Zr4Pd5In (space group P4/mmm) by HISS → atomic volume 18.5 Å^3/atom
BeTiIrAl (space group F-43m) by PET-OMat-S (machine-learned potential) → lowest optical-branch frequency at the BZ center (negative for an imaginary mode) 175.8 cm^-1
PdNiPtSi2 (space group Pmc21), biaxial ε∥ = +2.4%, (100) plane by r2SCAN → d_max from Si to its first coordination shell 3.097 angstrom, out-of-plane strain ε⊥ for the (100) orientation -3.020 %
TiPtAl2 (space group P4/mmm) by LDA → density of states N(E) averaged over approximately EF ± 0.2 eV 0.388 states/eV per atom, average Fermi velocity 3.923 10⁵ m/s
Sr3HfTiO7 (space group I4mm), biaxial ε∥ = +1.5%, (110) plane by r2SCAN → atomic volume 14.1 Å^3/atom
TaSiC2 (space group P3m1) by PET-MAD-S 1.6 (machine-learned potential) (remark: without LO-TO splitting) → highest optical phonon frequency at Γ 830 cm^-1
VNb2S3Se3 (space group P3m1) by r2SCAN-L (remark: doubtful: it includes the strain energy of another functional's geometry) → ΔHf -0.99 eV/atom
Ni2Fe (space group P2/m) by MACE-MPA-0 (machine-learned potential) → atomic volume 11.3 Å^3/atom
Ir5Ag (space group P4/mmm) by HSE06 → density of states N(E) averaged over approximately EF ± 0.2 eV 0.620 states/eV per atom
Ba2Ir3O8 (space group C2/m) by r2SCAN (remark: doubtful: the average over energy may be far from the value at the Fermi level itself, and can even change the other way) → density of states N(E) averaged over approximately EF ± 0.4 eV 0.451 states/eV per atom
Ag2ZnSiSe2Te2 (space group C2) by r2SCAN (remark: doubtful) → hole effective mass (harmonic mean over directions) 0.276 m0
ZrNbMn4 (space group F-43m), spins up-up-down-down by GAM (remark: doubtful) → relative total energy (ferromagnetic start = 0) -129.9 meV per Mn atom
K2InBiI6 (space group R3) by r2SCAN → hole effective mass (harmonic mean over directions) 0.240 m0
Mo4AlGeC2 (space group P-6m2), biaxial ε∥ = +1.2%, (10-10) plane by r2SCAN → atomic volume 13.5 Å^3/atom
Ga2S3 (space group I41md), +1% uniaxial strain along [001] by HSE06 → lattice constant a 6.789 angstrom, cell parameter along the c axis 10.81 angstrom, density ρ 3.140 g/cm³, mean NN distance 2.249 angstrom, shortest center-to-vertex distance in the S coordination polyhedron 2.219 angstrom, d_max from S to its first coordination shell 2.346 angstrom [experimental value: unstrained Ga2S3 (Cc): density = 3.7 g/cm³]
Ge10H16O5 (space group P1), at 2 GPa by vdW-DF-cx → calculated Eg 2.94 eV
SrSb2 (space group P21/m) by PET-OMAD-S (machine-learned potential) → atomic volume 30.3 Å^3/atom
TaW5Mo4 (space group P4/mmm), biaxial ε∥ = +3%, (001) plane by PBEsol (remark: doubtful: two programs disagree under PBEsol) → extinction coefficient k at 589 nm 3.710, extinction coefficient k at 193 nm 3.080
TiCu3Al (space group Cmcm) by LAK (remark: doubtful: it includes the strain energy of another functional's geometry) → ΔHf -0.20 eV/atom
Au4Ag2Cd3 (space group C2/m) by PBEsol (remark: without LO-TO splitting) → highest optical phonon frequency at Γ 162 cm^-1
CoAl6Ge2 (space group P-6) by LAK (remark: doubtful: it includes the strain energy of another functional's geometry) → configurational energy relative to the ordered P-62m structure containing 50% unlike pairs 94.55 meV atom⁻¹
NiRuCu3 (space group Imm2), strained +3.38% in shear between [010] and [100] by HISS → density of states N(E) averaged over approximately EF ± 0.2 eV 0.454 states/eV per atom, ΔE vs. the undeformed cell 4.590 meV atom⁻¹, shear stress σs 3.764 GPa
V3Ag (space group Pm-3m) by LDA (remark: without LO-TO splitting) → highest optical phonon frequency at Γ 283 cm^-1
NbVNi4 (space group Pmmn) by PET-OMat-S (machine-learned potential) → G_VRH 73.72 GPa, aggregate Young's modulus Y (VRH) 196.5 GPa, VRH Poisson's ratio 0.333, longitudinal sound speed in the polycrystalline material 5.873 km/s, isotropic aggregate VS 2.941 km/s, elastic Debye temperature θD 425.6 K